Computed values

With PBEsol, we obtain for the (0 0 1) surface of indium(I) iodide in Cmcm (film 7.0 angstroms in thickness) an E_vac − E_CBM of 3.54 eV.
With HSE06@PBE, we obtain for the (11-20) surface of ordered Mg0.5Cd0.5Se in R-3m (film 7.9 angstroms in thickness) an E_vac − E_CBM of 4.19 eV.
With LDA, we obtain for an atomically thin sheet of GaInSeTe in R3m (2-layer) (remark: doubtful) an E_vac − E_CBM of 4.99 eV.
Measurements on GaP (F-43m) find an electron affinity of 3.7 eV. Calculations on the (10-10) surface of wurtzite gallium phosphide in P63mc (film 13.4 angstroms in thickness) with WC yield an E_vac − E_CBM of 3.96 eV.
With PBE0@PBE, we obtain for a sheet of AlCl3 in C2/m (5 layers) an E_vac − E_CBM of 1.75 eV.
Calculations on an atomically thin sheet of gallium telluride in R3m (1L) with HSE06@PBE yield an E_vac − E_CBM of 3.54 eV.
In experiments on MgO (rocksalt, Fm-3m), the electron affinity is 0.85 eV (300 K). With PBE, we obtain for the (001) surface of MgO in Fm-3m (17.0 Å film) an E_vac − E_CBM of 1.59 eV.
Calculations on the (1 0 0) surface of orthorhombic magnesium germanium nitride (film 13.7 angstroms in thickness) with HSE06@PBE yield an E_vac − E_CBM of 3.06 eV.
Calculations on the (0 0 1) surface of hafnium diselenide in P21/c (film 9.7 angstroms in thickness) with PBE yield an E_vac − E_CBM of 4.24 eV.
Calculations on a sheet of SrBiS2F with PBEsol yield an E_vac − E_CBM of 4.42 eV.
Calculations on the (1 1 0) surface of hafnon (hafnium silicate) (film 7.0 angstroms in thickness) with HSE06@PBE yield an E_vac − E_CBM of 3.20 eV.
With PW91, we obtain for the (110) surface of Sn2S3Se in Imm2 (15.7 Å film) an E_vac − E_CBM of 5.21 eV.
Calculations on an atomically thin sheet of Sb2SeTe2 in R3m (1L) with LDA (remark: doubtful) yield an E_vac − E_CBM of 4.86 eV.
With PBEsol, we obtain for the (0001) surface of Mo3NaSe3 in P63/m (film 8.9 angstroms in thickness) an E_vac − E_CBM of 4.51 eV.
When Si3N4 (amorphous) is measured, the electron affinity is 2.1 eV. Calculations on the (0001) surface of beta-silicon nitride in P63/m (film 5.8 angstroms in thickness) with LDA yield an E_vac − E_CBM of 4.19 eV.
Calculations on the (1 0 0) surface of C5HfSi4 in I-4 (film 10.6 angstroms in thickness) with PBEsol yield an E_vac − E_CBM of 4.97 eV.